Crystal & Theory & Remark & Reaction energy at infinite separation of the adsorbed species [eV] \\
\hline
CHCHCHCH* + O* → CHCHCHC* + OH* on Ru(0001) & optB88-vdW//rev-vdW-DF2 & not checked against measurements & 0.36 \\